Simulation summary

Within HSE, Hf2InN (space group P63/mmc) (+1% biaxial strain in the (11-20) plane) (remark: without LO-TO splitting) is found to have an ω_max(Γ) of 541 cm^-1.
CaGe (space group Cmcm) (+3% biaxial strain in (001), no Poisson relaxation) was studied in MACE-MPA-0 (machine-learned potential) (remark: without LO-TO splitting), where its ω_max(Γ) equals 191 cm^-1.
Ce2N2Se (space group P-3m1) (-3% (0001) biaxial strain) was studied in GGA-PBEsol (remark: without LO-TO splitting), where its ω_max(Γ) equals 448 cm^-1.
Pd3Pt4Si (space group I4/mmm) was studied in GGA-PBEsol (remark: without LO-TO splitting), where its ω_max(Γ) equals 254 cm^-1.
Within PET-MAD-S 1.6+D3(BJ) (machine-learned potential), BSeF (space group Amm2) (in the BSF lattice) (remark: without LO-TO splitting) is found to have an ω_max(Γ) of 1370 cm^-1.
ordered Mg0.75Hg0.25Se (space group P-43m) (+2.4% (111) biaxial strain) was studied in GGA-PBEsol (remark: without LO-TO splitting), where its ω_max(Γ) equals 286 cm^-1.
Within PET-OMAD-S (machine-learned potential), Y2LaNC2 (space group P-3m1) (+1% (0001) biaxial strain) (remark: without LO-TO splitting) is found to have an ω_max(Γ) of 562 cm^-1.
Within GGA-PBEsol, tetragonal Fe2B (space group I4/mcm) (4 GPa) (remark: without LO-TO splitting) is found to have an ω_max(Γ) of 598 cm^-1.
AgPd (space group Pm-3m) was studied in r²SCAN (remark: without LO-TO splitting), where its ω_max(Γ) equals 179 cm^-1.
Within GGA-PBEsol, ordered Ba0.5Sr0.5Ir2Ge2 (space group Cmmm) (in the SrCaIr4Ge4 lattice) (remark: without LO-TO splitting) is found to have an ω_max(Γ) of 272 cm^-1.
Ga4AlP4As (space group I-4m2) was studied in GFN1-xTB (tight binding) (remark: without LO-TO splitting), where its ω_max(Γ) equals 390 cm^-1.
AlGaInN3 (space group P3m1) (2.5 GPa) was studied in r²SCAN (remark: without LO-TO splitting), where its ω_max(Γ) equals 777 cm^-1.